DFT results

α-cristobalite SiO2(101) with 4.9 Q³ silanols/nm², surface O atom (bonded to H, and to S of the adsorbate; accepting an H bond from O, donating an H bond to O; 0.5 Å above the adsorbate-free surface's top heavy atom) beside reacted atomic S (turned into HOS (with OH from the slab, on Si)), θ = 0.61 nm⁻²; HSE06 ΔSCF on r2SCAN+rVV10 geometries (remark: its lab check passed, but had no case like this; other products may be lower); E_B(O 1s) (adsorbate-free surface E_vac = 0, calibrated to one experimental line) 538.63 eV; O 1s core-level shift with respect to the substrate line 0.68 eV
hydroxylated α-Al2O3(0001) surface with 15.3 bridging OH groups per nm², surface O atom (bonded to 2 Al, and to Zr of the adsorbate; accepting an H bond from O; level with the adsorbate-free surface's top heavy atom) beside the adsorbed product of the step O-H* + Zr(NMe2)4 → O-Zr(NMe2)3* + HNMe2, θ = 0.73 nm⁻²; HSE06 ΔSCF on r2SCAN+rVV10 geometries (remark: its lab check passed, but had no case like this; the product may have lower forms); E_B(O 1s) (adsorbate-free surface E_vac = 0, calibrated to one experimental line) 533.47 eV; O 1s core-level shift with respect to the substrate line -0.69 eV
HfO2 (amorphous, 6.7 surface OH per nm²), O atom (bonded to Mo) of intact adsorbed MoOCl4, θ = 0.84 nm⁻²; r2SCAN ΔSCF on r2SCAN+rVV10 geometries (remark: its lab check passed, but had no case like this; one small patch, and a learned potential made the glass; at best metastable, as a reacted form is lower; a bond of the surface opens; less sure, as electrons probably drifted into a level that the hole pulls down); E_B(O 1s) (adsorbate-free surface E_vac = 0, calibrated to one experimental line) 536.28 eV; O 1s core-level shift with respect to the substrate line 1.93 eV; final-state term of ΔE_B(O 1s) relative to the substrate peak -0.63 eV
Cl/Si(100)-(2×1) (1 ML, one Cl per dimer atom), O atom (in CH2O2; bonded to C, and to Si of the surface) of reacted HCOOH (inserted into a surface Si-Si bond), θ = 0.85 nm⁻²; r2SCAN ΔSCF on r2SCAN+rVV10 geometries (remark: other products may be lower); E_B(O 1s) (adsorbate-free surface E_vac = 0, calibrated to one experimental line) 537.34 eV
Ir(111) with one fcc-bound O atom per four top-layer Ir atoms (2×2 periodicity), O atom (in OH; bonded to H, and to 2 Ir of the surface; donating an H bond to O) of reacted H2O2 (split into 2 × OH (on Ir)), θ = 0.98 nm⁻²; PBEsol ΔSCF on r2SCAN+rVV10 geometries (remark: other products may be lower); O 1s binding energy (referenced to the Fermi level, calibrated to one measured line) 530.36 eV
bare non-crystalline InGaZnO4, surface O atom (bonded to Ga and 2 Zn; 2.6 Å below the adsorbate-free surface's top heavy atom) beside intact adsorbed Ru(EtCp)2, θ = 0.86 nm⁻²; r2SCAN ΔSCF on r2SCAN+rVV10 geometries (remark: its lab check passed, but had no case like this; one small patch, and a learned potential made the glass; a bond of the surface opens); E_B(O 1s) (adsorbate-free surface E_vac = 0, calibrated to one experimental line) 535.65 eV; O 1s core-level shift with respect to the substrate line -0.38 eV; initial-state term of ΔE_B(O 1s) relative to the substrate line -0.36 eV; final-state term of ΔE_B(O 1s) relative to the substrate peak -0.02 eV